DFT results

Q: What does r2SCAN with HSE06 band edges give for TaN in contact with α-Ga₂O₃ (0001) (remark: this method failed its lab check)?
A: The E_c − E_F at the interface is 0.70 eV and the E_F − E_v at the interface is 3.93 eV.

Task: estimate the HSE06 + spin-orbit coupling result for InAs/In0.125Al0.875As0.3125Sb0.6875 on InAs(110).
Answer: conduction band offset of the second layer with respect to the first layer 1.344 eV, valence band offset of the first layer with respect to the second layer -0.160 eV, calculated band gap E_g of the first layer 0.300 eV and calculated band gap E_g of the second layer 1.483 eV

Q: What does r2SCAN give for the In₀.₂₅Ga₀.₇₅As/GaAs(001) heterostructure with an interfacial As atom replaced by S (1.56×10¹⁴/cm²)?
A: The ΔE (substituting for As in bulk GaAs, relative to the main interface site) is 0.15 eV, the energy on the As site in the eighth atomic layer of GaAs relative to the main interface site is 0.14 eV, the energy with respect to the main interfacial site when substituting for arsenic in the fourth atomic layer of GaAs is 0.13 eV, the energy at the As site in the second atomic layer of GaAs relative to the main interface site is 0.12 eV, the E(As site, 1st atomic layer of In₀.₂₅Ga₀.₇₅As) − E(main interface site) is 0.00 eV and the ΔE (substituting for As in bulk In₀.₂₅Ga₀.₇₅As, relative to the main interface site) is -0.05 eV.

Q: What does r2SCAN with HSE06 band edges give for Er5Ga3 on InGaP2(001) (remark: this method failed its lab check; 4f levels left out)?
A: The E_c − E_F at the interface is 0.78 eV and the E_F − E_v at the interface is 0.95 eV.

Task: estimate the HSE06 + spin-orbit coupling result for the In₀.₅Al₀.₀₆₂₅Ga₀.₄₃₇₅As₀.₈₇₅Sb₀.₁₂₅–In₀.₇₅Al₀.₂₅P₀.₉₃₇₅Sb₀.₀₆₂₅ heterointerface grown on InP(001).
Answer: conduction band offset of the second layer with respect to the first layer 0.469 eV, valence band offset of the first layer with respect to the second layer 0.461 eV, calculated band gap E_g of the first layer 0.605 eV and calculated band gap E_g of the second layer 1.535 eV

Q: What does r2SCAN with HSE06 band edges give for ErPt₃ in contact with AlGaN₂ (0001) (remark: this method failed its lab check; 4f levels left out)?
A: The E_c − E_F at the interface is 1.92 eV and the E_F − E_v at the interface is 2.27 eV.

Task: estimate the r2SCAN+rVV10 result for a NbTe₂ (201̄)/Ge₂ON₂ (110) stack.
Answer: shortest film–substrate distance 2.11 Å and interface dipole potential -0.91 eV

Q: What does HSE06 with r2SCAN's spin-orbit shift give for PtTe2 on GaS?
A: The calculated band gap E_g of the bottom layer is 3.297 eV and the calculated band gap E_g of the top layer is 0.646 eV.

Q: What does r2SCAN+rVV10 give for a Nb (100)/Sr₃SiO (010) stack (remark: this method failed a lab check: work of separation)?
A: The work of separation W_sep is 1.44 J/m^2.

Q: What does r2SCAN give for an Y₀.₇B₀.₃O₁.₀₉N₀.₂₇/4H-SiC stack (remark: a learned potential made the glass)?
A: The ρ (insulator) is 4.380 g cm⁻³ and the ε_inf (insulator) is 3.746.

Q: What does r2SCAN give for WSi₂ in contact with AlSb (001)?
A: The specific interface energy γ_i is 2.15 J/m^2.

Q: What does r2SCAN+rVV10 give for a Ni (111) coating on ZrSiO₄ (101) (zircon structure)?
A: The interface distance d_int is 2.08 Å.

Task: estimate the r2SCAN+rVV10 result for two-layer CdI₂ (remark: this method failed a lab check: normal stiffness).
Answer: normal stiffness 32.4 GPa/nm

Task: estimate the r2SCAN+rVV10 result for C2/m NbAs2(001) on P63/mmc C(0001).
Answer: work of separation W_sep 0.88 J/m^2, shortest film–substrate distance 2.35 Å and contact potential difference -0.24 eV

Q: What does r2SCAN+rVV10 give for a monoclinic HfZrO₄ (001)/Ni (100) stack (remark: an idealized interface; this method failed its lab check)?
A: The ion-clamped inverse interfacial capacitance C_i⁻¹ is -0.3 m²/F and the additional equivalent oxide thickness (EOT) with clamped ions is -0.1 Å.

Q: What does r2SCAN+rVV10 with HSE06 band edges give for Au(111) on SrO-ended SrTiO3(001) (cubic perovskite structure)?
A: The E_c − E_F at the interface is 2.03 eV.

Task: estimate the r2SCAN+rVV10 result for 1L-GaTe in contact with HfN (100).
Answer: unrelaxed work of separation W_sep 1.089 J/m^2, vertical distance between the monolayer and the surface 3.01 Å, contact work function 2.285 eV and ΔE_vac on adding the sheet 1.690 eV

Task: estimate the r2SCAN result for crystalline Ta3AlN4 on amorphous ZrO2 with 2 O/nm² between them (remark: a learned potential made the glass; this method failed its lab check).
Answer: effective work function 4.234 eV

Task: estimate the r2SCAN with HSE06 band edges result for Re on Ge(111).
Answer: E_c − E_F at the interface 0.61 eV and E_F − E_v at the interface 0.05 eV

Q: What does r2SCAN+rVV10 give for a NiAl (110) coating on YF₃ (010) (β-YF3 structure) (remark: this method failed a lab check: a work of adhesion's change between two substrates)?
A: The work of separation W_sep is 0.36 J/m^2, the adhesion energy W_ad (capped at twice the metal's surface energy) is 0.36 J/m^2 and the Young–Dupré contact angle is 145 °.

Task: estimate the r2SCAN+rVV10 result for a Cu (111)/TbPO₄ (100) stack (remark: this method failed a lab check: work of separation).
Answer: work of separation W_sep 0.84 J/m^2

Task: estimate the r2SCAN result for ScAg₄ in contact with Si (001).
Answer: specific interface energy γ_i 0.51 J/m^2

Task: estimate the r2SCAN+rVV10 result for the BeTe (100)/InGaAs₂ (001) [zincblende (100)] heterointerface, coincidence cell 4 (remark: not checked against measurements).
Answer: valence band offset of the film with respect to the substrate -0.06 eV and conduction band offset of the film with respect to the substrate 1.73 eV

Q: What does HSE06 + spin-orbit coupling give for the InₓAl₁₋ₓP (x = 0.25)–Ge heterointerface grown on MgS₀.₉₃₇₅Te₀.₀₆₂₅(110) (remark: this method failed a lab check: barrier for electrons)?
A: The conduction band offset of the second layer with respect to the first layer is -0.075 eV.

Task: estimate the r2SCAN result for Ir on diamond(111).
Answer: specific interface energy γ_i 3.43 J/m^2

Task: estimate the r2SCAN+rVV10 with HSE06 band edges result for InTe (100) on a BaMoO₄ (001) substrate (remark: this method failed a lab check: a barrier's change between two metals on one substrate).
Answer: E_c − E_F at the interface 1.59 eV and E_F − E_v at the interface 3.93 eV

Task: estimate the r2SCAN+rVV10 with HSE06 band edges result for the MgAl₂O₄ (110)/InP (110) heterointerface.
Answer: valence band offset of the film with respect to the substrate -3.41 eV and conduction band offset of the film with respect to the substrate 2.48 eV

Task: estimate the r2SCAN+rVV10 result for a Zr (0001)/Ge₂As₂Te₅ (0001) stack.
Answer: shortest film–substrate distance 2.78 Å and interface dipole potential 0.05 eV

Task: estimate the r2SCAN+rVV10 result for a HoRh (110)/In (101) stack.
Answer: work of separation W_sep 1.99 J/m^2, shortest film–substrate distance 2.64 Å and contact potential difference -0.22 eV

Task: estimate the r2SCAN+rVV10 result for a Cu₃Al (001)/AgCoO₂ (0001) stack (remark: this method failed a lab check: work of separation).
Answer: work of separation W_sep 2.45 J/m^2

Task: estimate the r2SCAN result for a crystalline Hf electrode on Al₂O₃, with 2 O/nm² at the interface (remark: a learned potential made the glass).
Answer: workfunction of the detached gate metal 4.107 eV and unrelaxed work of separation 3.388 J/m^2

Task: estimate the r2SCAN result for Al(001)/Si(001) interface with S on the Si site (0.42×10¹⁴/cm²) (remark: an idealized interface; this method failed its lab check).
Answer: n-type SBH modulation by the interfacial dopant, relative to the undoped contact -0.07 eV